Calculated properties

With r2SCAN on HSE06 geometries, we obtain for B on Al's site next to Sc on Al's site in wurtzite AlN in P63mc (charge -1, spin 1/2, about C1 symmetry, nucleus: Al with 4 N at 1.88 to 1.90 Å, 5.31 Å from the atom with the most spin) a net spin on the atom (in its Voronoi cell) of 0.014 electrons.